Simulation summary

formula	symmetry	system	theory	result
Ag₄Zn₂SnSiO₈	P1, triclinic	-	HSE06	unit cell dimension a 5.570 Å; cell parameter along the b axis 5.682 Å; lattice parameter c 7.180 Å; density 6.117 g/cm3; mean nearest-neighbour (NN) spacing 1.956 Å; shortest Sn–neighbor distance in the first coordination shell 1.944 Å
TiMo₂SnS₈ (titanium molybdenum tin sulfide)	P2/m, monoclinic	at a pressure of 4 GPa	HSE06	calculated band-gap energy 0.00 eV